Computed values

| Formula | Space group | Method | Magnetic moment per atom [μB/atom] |
|---|---|---|---|
| Cl6MoRbV | P3m1 | r2SCAN+U | 0.67 |
| AuV2S4 | Imm2 | DFT (r2SCAN) | 0.00 |
| Lu2PbSe4 | Cmcm | HSE06+D3 | 0.00 |
| manganese(II) iodide | Pnnm | hybrid DFT (HSE06) | 0.00 |